Calculated properties

bare Cu(111) slab, trimethylaluminium adsorbed, in-plane cell area 0.88 nm²
functional: r²SCAN+rVV10
adsorption energy of the intact molecule, negative when bound: -1.10 eV

Ni3Si (space group Pm-3m), F trapped at a vacancy of Ni, F next to 1 Si and 2 Ni, including the vacancy's formation, F taken from HF with release of H2, removed Ni referred to the pure element
functional: RPBE on rescaled r²SCAN geometries
remark: not checked against measurements
solution energy without ZPE correction: 3.92 eV
zero-point-corrected dissolution energy (zero-point term from r²SCAN): 3.87 eV

gaseous AlHI⁻, singlet, anion of: hydridoiodoaluminium
functional: ωB97X-D3(BJ)
Al partial atomic charge (Hirshfeld): -0.25 e
H partial atomic charge (Hirshfeld): -0.27 e
I partial atomic charge (Hirshfeld): -0.49 e

AlTi2N (space group No. 194), Ru diffusing by the vacancy mechanism, occupying the Al lattice site, associated with a missing Al atom
functional: RPBE on r²SCAN geometries
remark: the same calculation in r2SCAN missed its lab check; diffusion in real samples may be far faster
activation energy of diffusion with equilibrium vacancies, referenced to bulk Al: 3.73 eV

bilayer of WSSe (S-W-Se from the bottom) sliding from AbA BcB to AbA CaC stacking, stacking written from the bottom layer up, anion sites capitalized
functional: rev-vdW-DF2
remark: not checked against measurements; sensitive to the choice of valence shells
interlayer binding energy (in AbA BcB stacking): 22.79 meV/Å²
sliding barrier (out of AbA BcB stacking): 19.66 meV per unit cell
sliding barrier per area (out of AbA BcB stacking): 2.171 meV/Å²
barrier to interlayer sliding (initial stacking AbA CaC): 12.15 meV per unit cell
peak interlayer shear stress (out of AbA BcB stacking): 558 MPa

amorphous InGaZnO4 of low density (4.75 g/cm³), O atom (bonded to 3 In and 1 Ga at 1.94 to 2.24 Å), defect-free, quenched sample 5
functional: HSE06 on r²SCAN geometries
remark: such values missed their lab check; a learned potential made the glass; the sign means little, as η is near 1
oxygen-17 quadrupolar coupling C_Q: 2.46 MHz

bare C54-TiSi2(001), C atom (bonded to 3 H and Pt; one of 2 alike) of intact adsorbed Pt(MeCp)Me3, coverage 0.64 per nm²
functional: r²SCAN+rVV10
remark: the thin slab distorts; the surface is metastable, as it has a lower form; partly dissociated, with a bond stretched by over 18%; at best metastable, as a reacted form is lower
length of the shortest carbon–hydrogen bond: 1.08 Å
largest bond length d(C–H): 1.09 Å
C–Pt bond length: 2.18 Å
z coordinate relative to the highest non-hydrogen atom of the slab without adsorbate: 3.5 Å

the gas-phase dissociative ionization e⁻ + RhHCl2 → RhHCl⁺ (rearranged) + Cl + 2 e⁻
functional: PBE0-D3(BJ)//ωB97X-D3(BJ)
remark: not checked against measurements; a ground state's spin is unsure
thermochemical threshold Eth(0 K): 11.06 eV

Al(CH3)/RhAl(110), Al/Rh-terminated surface, slab cell with a surface area of 1.01 nm²
functional: RPBE//rev-vdW-DF2
remark: not checked against measurements
integral formation energy per adsorbate at 8.9 nm⁻², Al(s)/CH4(g)/H2(g) references: 0.16 eV

OH-terminated m-HfO2(-111) (terminal OH: 2.3 nm⁻², bridging OH: 2.3 nm⁻²), surface Hf atom (bonded to 6 O, and to N of the adsorbate; 1.8 Å below the adsorbate-free surface's top heavy atom) beside intact adsorbed HNMe2, θ = 0.76 nm⁻²
functional: r²SCAN+rVV10
length of the shortest hafnium–oxygen bond: 2.08 Å
largest bond length d(Hf–O): 2.25 Å
surface–adsorbate Hf–N bond length: 2.43 Å

Ni(CH3N(CH3)CHCH(CH3)O)(dmap) adsorbed on Si-terminated NiSi2(111), dmap: 1-dimethylamino-2-propoxide
functional: rev-vdW-DF2
net QTAIM charge on the adsorbate: -1.70 e
adsorption-induced work function shift Δφ for a surface area of 1.54 nm² per adsorbate: -1.35 eV
highest unscaled harmonic adsorbate frequency ω_max: 3062 1/cm

ruthenium monosilicide (space group No. 221), Ni replacing Si (Ni_Si)
functional: PBEsol
remark: it's magnetic in only some functionals
local magnetic moment of the Ni defect atom, positive when parallel to the cell's total moment: 0.00 μ_B

an isolated pair of neutral Sr and Tl atoms, lowest electronic state found, positive if the Tl end is positive
functional: scalar-relativistic r²SCAN
dipole moment with the atoms 1.4 Å apart: -8.21 D
dipole moment with the atoms 1.5 Å apart: -1.84 D
dipole moment with the atoms 1.6 Å apart: -2.07 D
dipole moment with the atoms 1.8 Å apart: -2.24 D
dipole moment with the atoms 2 Å apart: -2.34 D
dipole moment with the atoms 2.2 Å apart: -2.75 D

reaction Ir(MeCp)* → Ir(cyclo[C(CH2)CHCHCHCH])* + H* on Ir(111)
functional: optB88-vdW//rev-vdW-DF2
remark: this method puts whole depositions too far uphill
reaction energy relative to isolated adsorbed species, without coadsorbate interactions: 0.18 eV

gaseous Ti(NH2)2(NMe2)2
functional: PBE0-D3(BJ)
permanent electric dipole moment: 0.41 D
HOMO level: -6.05 eV
calculated frontier orbital energy gap: 5.61 eV
zero-point correction: 558.6 kJ mol⁻¹
S°(298 K): 506 J/(mol K)
harmonic frequency of the strongest IR band: 2970 1/cm

rutile (titanium dioxide), Al replacing Ti (Al_Ti), charge +1, spin 1, about Cs symmetry, nucleus: O with 1 Al at 1.95 Å and 2 Ti at 2.15 Å, with the most spin, mean of 2 alike
functional: PBEsol on HSE06 geometries
a_iso(¹⁷O): -11.9 MHz
A_dip(¹⁷O) (A∥ = A_iso + 2A_dip): -45.3 MHz
¹⁷O quadrupolar coupling constant CQ: -8.69 MHz
net spin within the atom's Voronoi cell: 0.620 electrons